First-principles data

Calculations on SrCoGaO<sub>6</sub> in P-31c, No. 163 with r2SCAN meta-GGA (remark: doubtful: two programs disagree under PBEsol) yield a net magnetic moment of 0.44 μB/atom. Calculations on PtI<sub>2</sub>Br in C2/c, No. 15 (biaxially strained by -2% in the (001) plane) with MACE-MPA-0 (machine-learned potential) yield a volume of 34.2 Å³/atom. Calculations on V<sub>3</sub>Pd<sub>2</sub>Pt in P4/mmm, No. 123 with HSE06 hybrid DFT yield a calculated band gap of 0.00 eV. With rev-vdW-DF2, we obtain for AgC<sub>6</sub>F<sub>5</sub> in Cmcm, No. 63 a calculated smallest direct gap of 3.291 eV. Calculations on YNi<sub>2</sub>Sb in P6<sub>3</sub>/mmc, No. 194 with r2SCAN meta-GGA yield a density of 7.790 g/cm³, a mean distance to the nearest neighbour of 2.647 Å, a lattice constant a of 4.269 Å, a lattice constant c of 8.859 Å and a mean distance from the Ni site to its 11 nearest neighbours of 2.804 Å. With HSE06 hybrid DFT, we obtain for BaTiTe3 in P3m1 (remark: doubtful) a calculated smallest direct gap of 0.782 eV. Calculations on C<sub>2</sub>I<sub>4</sub>O<sub>2</sub>Pt<sub>2</sub> in C2/c, No. 15 (external pressure of 4 GPa) with HSE06+D3 yield a lattice constant a of 9.871 Å, a lattice constant b of 8.525 Å, a lattice constant c of 12.01 Å, a density of 6.671 g/cm³, a mean distance to the nearest neighbour of 1.864 Å and a shortest distance from C to its first shell of neighbours of 1.137 Å. Calculations on KBe<sub>2</sub>BO<sub>3</sub>F<sub>2</sub> in R32, No. 155 with DFT (PBEsol) yield a static dielectric constant of 5.7. With WC, we obtain for La<sub>2</sub>Cu<sub>2</sub>O<sub>5</sub> in Pbam, No. 55 (biaxially strained by +1.6% in the (100) plane) a density of states within about 0.4 eV of the Fermi level of 0.245 states/eV per atom. With PET-MAD-S 1.6+D3(BJ) (machine-learned potential), we obtain for C<sub>2</sub>H<sub>6</sub>Br<sub>5</sub>SeTa in Cmc2<sub>1</sub>, No. 36 a volume of 19.9 Å³/atom. Calculations on Ni<sub>6</sub>Ag<sub>2</sub>SnPb<sub>11</sub> in Pm, No. 6 with HSE12 yield a calculated band gap of 0.00 eV. Calculations on MgAg<sub>2</sub>SiS<sub>2</sub>TeSe in Cc, No. 9 with r2SCAN meta-GGA yield a density of 4.261 g/cm³, a mean distance to the nearest neighbour of 2.301 Å, a lattice constant a of 10.70 Å, a lattice constant b of 8.523 Å, a lattice constant c of 9.218 Å and a β of the conventional cell of 92.37 °. Calculations on Cs<sub>2</sub>PbHgCl<sub>6</sub> in Fm-3m, No. 225 (-1.2% [111] uniaxial strain) with HSE06 hybrid DFT yield a volume of 33.4 Å³/atom. Calculations on NaAg<sub>2</sub>GaCl<sub>6</sub> in R3, No. 146 with DFT (PBEsol) yield a static dielectric constant of 10.2. Calculations on HgZn<sub>4</sub>S<sub>2</sub>Te<sub>3</sub> in R3m, No. 160 (biaxially strained by -0.5% in the (0001) plane) with Stillinger-Weber (force field) yield an energy relative to the unstrained cell of 0.621 meV/atom and a mean in-plane stress, positive in tension of -0.787 GPa. Calculations on MgCu<sub>2</sub>F<sub>6</sub> in P-31m, No. 162 with HSE06 hybrid DFT yield a largest spin moment on one atom of 0.856 μB.